First-principles data

| Compound | Space group | System | Method | Remark | Result |
|---|---|---|---|---|---|
| tetragonal CuPt$_{6}$Sb | #123 | Co-for-Pt substitution (next to 4 Cu and 8 Pt), substituted fraction x = 1/24 | r²SCAN | - | substitution energy E$_{sub}$ 0.0 eV |
| Pd$_{3}$W | - | (100)-cut slab, ~9 Å thick ({0001} of the parent hexagonal lattice), outermost Pd replaced by Ni | r²SCAN | - | workfunction 5.0 eV |
| NbWMo2 | F-43m | Ti substituting for W, 1 in 8 | PET-OMat-S (machine-learned potential) | - | substitution energy E$_{sub}$ -0.2 eV |
| Mn2FePtNi4 | Cmmm | - | HSE | - | computed VBM–CBM gap 0.0 eV |
| trigonal GaSnTlF$_{6}$ | #143 | Pb-for-Sn substitution, substituted fraction x = 1/6 | N12 | - | computed largest eigenvalue gap in the neighborhood of the Fermi level 4.522 eV; computed occupied-unoccupied gap 4.522 eV |
| monoclinic GaScSi$_{2}$O$_{7}$ | #5 | - | MS2 | - | computed VBM–CBM gap 4.6 eV |
| Ba2MgSbO6 | Fm-3m | Mn substituting for Sb, 1 in 4 | HSE | doubtful: the cells may be in different spin or electronic states, so their differences needn't come from the stated change | DOS near E$_{F}$ (about ±0.4 eV) 0.265 states/eV per atom |
| tetragonal PtFe$_{3}$ (100) surface | #139 | 7.3 Å slab | HISS | - | computed VBM–CBM gap 0.0 eV |
| trigonal MnSrTeO$_{6}$ | #149 | neutral interstitial H atom, 27-atom supercell, referenced to the pure elements | r²SCAN | - | defect formation enthalpy ΔH$_{f}$ 0.6 eV |
| monoclinic Ni$_{2}$Pt$_{6}$Nb (100) surface | #12 | 22.0 Å slab | HSE | - | workfunction 5.1 eV |
| hexagonal AlPtHf (10$\bar{1}$0) surface | #189 | 6.1 Å slab | GGA-PBEsol | - | DOS near E$_{F}$ (about ±0.2 eV) 0.987 states/eV per atom |
| Pt3TeS2Se3 | - | As substituting for Se (site 3 of 3) in a sheet, 1 in 9 | r²SCAN | - | lattice parameter a 3.703 Å; lattice parameter b 19.27 Å; thickness d from the bottommost to the topmost atom 2.841 Å; mean dopant–neighbour distance over the 3 closest atoms 2.460 Å; areal strain based on area per atom 0.825 % |
| trigonal VNb$_{2}$HfN$_{4}$ (11$\bar{2}$0) surface | #156 | 4.4 Å slab | GGA-PBEsol | - | workfunction 3.9 eV |
| triclinic Pb$_{6}$S$_{2}$Se$_{3}$Te | #2 | neutral Se vacancy (site 2 of 2), 36-atom supercell, referenced to the pure elements | GGA-PBEsol | - | defect formation enthalpy ΔH$_{f}$ 2.2 eV |
| Ag3VS3Se | R3m | neutral V interstitial, 32-atom cell, from the pure elements | r²SCAN | doubtful: it includes the strain energy of another functional's geometry | defect formation enthalpy ΔH$_{f}$ 0.5 eV |
| Ti2WMoS8 | Pmm2 | neutral S vacancy (next to 2 Mo and 1 Ti), 24-atom cell | DFT-LDA | - | DOS near E$_{F}$ (about ±0.4 eV) 0.488 states/eV per atom |
| tetragonal Cu$_{4}$Pt$_{5}$Mo (101) surface | #123 | 10.9 Å slab | optPBE-vdW | - | DOS near E$_{F}$ (about ±0.2 eV) 0.781 states/eV per atom |
| tetragonal SnInAgTe$_{4}$ | #82 | Pb-for-Sn substitution, substituted fraction x = 1/5 | SCAN | doubtful: it includes the strain energy of another functional's geometry | substitution energy E$_{sub}$ 0.4 eV |
| SrAu2Cu | R-3m | (11-20) surface, 11.1 Å film | PET-OMat-S (machine-learned potential) | - | γ$_{surf}$ 0.7 J m-2 |
| Y2PtGa8 | P4/mmm | neutral Ga vacancy (site 2 of 3), 33-atom cell, from the pure elements | SevenNet-l3i5 (machine-learned potential) | - | defect formation enthalpy ΔH$_{f}$ 0.8 eV |
| orthorhombic ordered AlSb$_{0.5}$As$_{0.5}$ | #65 | - | DFT-LDA | - | mean atomic volume 27 Å³/atom |
| triclinic ordered MoS$_{0.5}$Se$_{0.75}$Te$_{0.75}$ | #1 | Bi-for-Te substitution (site 2 of 3), substituted fraction x = 1/6 | optB88-vdW | doubtful: it includes the strain energy of another functional's geometry | substitution energy E$_{sub}$ 1.4 eV |
| Cd2HgSe2Te | Cm | (010) surface, 11.0 Å film | r²SCAN | - | computed smallest direct gap 1.253 eV |
| hexagonal Au$_{5}$Ta | #189 | - | HSE | - | DOS near E$_{F}$ (about ±0.2 eV) 0.283 states/eV per atom |
| trigonal MoTaC$_{2}$ | #164 | neutral Mo vacancy, supercell of 36 atoms | HSE | - | DOS near E$_{F}$ (about ±0.4 eV) 0.451 states/eV per atom |
| orthorhombic PdRa$_{2}$O$_{3}$ (001) surface | #71 | 13.5 Å slab | HSE | - | ionization energy 2.9 eV |
| rhombohedral NiPtCoFe (11$\bar{2}$0) surface | #160 | 7.8 Å slab | vdW-DF-C09 | doubtful: it includes the strain energy of another functional's geometry | γ$_{surf}$ 2.7 J m-2 |
| triclinic AgPdF$_{6}$ | #2 | Cl-for-F substitution (site 1 of 6), substituted fraction x = 1/36 | HSE | doubtful: the average over energy may be far from the value at the Fermi level itself, and can even change the other way | DOS near E$_{F}$ (about ±0.4 eV) 0.330 states/eV per atom |
| orthorhombic AlCsCl$_{4}$ | #62 | neutral Al vacancy, supercell of 24 atoms | DD-RSH-CAM | doubtful: the cell, or its vacuum, may be too small for this result | computed largest eigenvalue gap in the neighborhood of the Fermi level 5.463 eV; computed occupied-unoccupied gap 5.463 eV |
| Bi$_{2}$AuAs | - | (11$\bar{2}$0)-cut slab, ≈10-Å-thick layer with the outermost Au substituted by Cu, indices in the ordered crystal's lattice basis | vdW-DF3-opt1 | - | workfunction 4.5 eV |
| Bi$_{2}$STeI$_{2}$ | - | neutral S antisite on the Te site in a sheet, supercell of 36 atoms | MS-B86bl | doubtful | ionization energy 6.1 eV |
| MgMnC2O6 | R-3 | neutral Mn vacancy, 40-atom cell | B1WC | - | computed largest eigenvalue gap in the neighborhood of the Fermi level 1.483 eV; computed occupied-unoccupied gap 0.756 eV; total spin magnetic moment of the cell 13 Bohr magnetons; maximum atom-resolved spin moment 4.574 Bohr magnetons |